{"formula": "alpha-quartz SiO2", "sg": "P3_221", "case": "Al atom occupying a Si lattice site adjacent to a C atom occupying an O lattice site (Al_Si–C_O), charge +3, atom: Al with 4 O at 1.67 to 1.94 Å and 1 Si at 2.63 Å, part of the defect", "xc": "PBEsol ΔSCF on r2SCAN geometries", "remark": "such values missed their lab check, which had only other elements", "Al 2p XPS chemical shift vs. Al on the Si site (q = -1) [eV]": 5.21}
{"formula": "Al(acac)Cl adsorbed on Al/Ni-terminated NiAl(110)", "case": "acac: acetylacetonate", "xc": "optB88-vdW//rev-vdW-DF2", "remark": "the same calculation in rev-vdW-DF2 missed its lab check", "ΔE_f (vs. Al(s), CH4(g), H2O(g), HCl(g), H2(g)) [eV]": 0.56}